First-principles data

Crystal & Space group & Functional & Result \\
\hline
defect chalcopyrite ZnIn2Te4 & - & r²SCAN with spin-orbit coupling & share of the conduction edge's spins on one axis in r2SCAN 50 %; overall share of the conduction edge's spins on one axis in r2SCAN 50 %; valley splitting of the valence edge in r2SCAN 0.000 meV \\
monoclinic BiIr2SbS2 & P2_1 & r²SCAN with spin-orbit coupling & share of the conduction edge's spins on one axis in r2SCAN 65 %; valley splitting of the valence edge in r2SCAN 0.000 meV \\
cinnabar HgTe & P3_121 & r²SCAN with spin-orbit coupling & share of the conduction edge's spins on one axis in r2SCAN 89 %; valley splitting of the valence edge in r2SCAN 0.000 meV \\
rhombohedral ZnGaSbTe & R3m & r²SCAN with spin-orbit coupling & share of the conduction edge's spins on one axis in r2SCAN 50 %; overall share of the conduction edge's spins on one axis in r2SCAN 50 %; valley splitting of the valence edge in r2SCAN 0.000 meV \\
tetragonal CuInTe2 & I-42d & r²SCAN with spin-orbit coupling & share of the conduction edge's spins on one axis in r2SCAN 50 %; overall share of the conduction edge's spins on one axis in r2SCAN 50 %; valley splitting of the valence edge in r2SCAN 0.000 meV \\
CuAuIn2Te4 & P-42m & r²SCAN with spin-orbit coupling & share of the conduction edge's spins on one axis in r2SCAN 50 %; overall share of the conduction edge's spins on one axis in r2SCAN 50 %; valley splitting of the valence edge in r2SCAN 0.000 meV \\
Cu2InAlTe4 & I-4 & r²SCAN with spin-orbit coupling & share of the conduction edge's spins on one axis in r2SCAN 50 %; overall share of the conduction edge's spins on one axis in r2SCAN 50 %; valley splitting of the valence edge in r2SCAN 0.000 meV \\